Task: estimate the HSE06 + spin-orbit coupling result for electron carriers in monoclinic BaSn2O4H2 (space group P21/m).
Answer: highest power factor over relaxation time (300 K) 7.9 ×10¹⁰ W/(m K² s), highest power factor over relaxation time (600 K) 25 ×10¹⁰ W/(m K² s) and highest power factor over relaxation time (900 K) 44 ×10¹⁰ W/(m K² s)

Task: estimate the HSE result for C-type lutetium pyrosilicate.
Answer: electronic permittivity 2.97, refractive index 1.72, birefringence 0.055, reflectance below the gap 0.071 and electronic polarisability 13.1 Å³ per formula unit
When Lu2Si2O7 (C2/m) is measured, the refractive index is 1.74 (Ce-doped).